At the hybrid DFT (HSE06) level, Al-site Mo in aluminum nitride (charge -1, spin 2, about C1 symmetry, nucleus: Al with 4 N at 1.86 to 1.91 Å, 3.17 Å from the atom with the most spin) (remark: the isotropic part lacks core polarization) shows a smallest-magnitude principal value of the ²⁷Al hyperfine tensor of 5.84 MHz, a principal ²⁷Al hyperfine coupling of second-largest magnitude of 6.25 MHz and a ²⁷Al principal hyperfine constant Aii (largest in magnitude) of 7.57 MHz.